DFT results

crystal & functional & remark & sheet density of Bader electrons gained by the electrode [per nm²] \\
\hline
stack of monoclinic HfO2(010) between Mo(110) electrodes & HSE06 & one small model of the interface & -1.84 \\
TiN(111)/amorphous HfO$_{2}$/TiN(111) structure with its oxygen content raised by 5.2 atoms per nm² & PBEsol & one small model of the interface & -9.81 \\